We ran HSE06 on MgBeZn2Te4 in R3m (-1.6% biaxial strain in the (10-10) plane) (remark: without LO-TO splitting) and found that its highest zone-center phonon is 487 cm-1. We ran PBEsol on In3O4I in P4/mmm (remark: without LO-TO splitting) and found that its highest zone-center phonon is 603 cm-1. When AlTaTi2 in Fm-3m is calculated with PBEsol, the density of states within about 0.2 eV of the Fermi level is 1.029 states/eV per atom, the mean Fermi velocity is 3.099 10⁵ m/s, the shear modulus (Hill average) is 56.37 GPa, the Young's modulus (Hill average) is 149.6 GPa, the elastic constant C11 is 188.0 GPa and the elastic constant C12 is 122.7 GPa. We ran EAM (force field) on Mo2Co3Ag in P-6m2 and found that its lowest optical phonon at the zone centre (negative if imaginary) is 48.72 cm⁻¹. We ran r²SCAN on ZnMgSi in F-43m (remark: doubtful) and found that its energy of mixing from Mg2Si and Zn2Si in the Fm-3m structure is -9.778 meV/atom. We ran HSE06 on La5LiS8 in I-4 and found that its formation energy is -2.31 eV/atom. We ran EV93 on Cd5SrO6 in C2/m and found that its electron effective mass is 0.21 m_e. We ran HSE06 on GaInPdBa in R3m (remark: doubtful: it includes the strain energy of another functional's geometry) and found that its formation energy is -0.64 eV/atom. When Zn2Cu4Si2Se5S3 in P1 (+6.75% shear strain between [001] and [100]) is calculated with r²SCAN, the lowest optical phonon at the zone centre (negative if imaginary) is 54.47 cm⁻¹. When CaCoSn in P4/nmm is calculated with v2-sregTM, the density of states within about 0.2 eV of the Fermi level is 0.761 states/eV per atom, the spin polarisation near the Fermi level is -7.13 % and the largest spin moment on one atom is 1.103 μB. We ran r²SCAN on LiTa2 in P21/m (at 15 GPa) and found that its lowest optical phonon at the zone centre (negative if imaginary) is 66.06 cm⁻¹. When WO3 in P-421m is calculated with PET-OMat-S (machine-learned potential) (remark: doubtful; without LO-TO splitting), the highest zone-center phonon is 984 cm-1.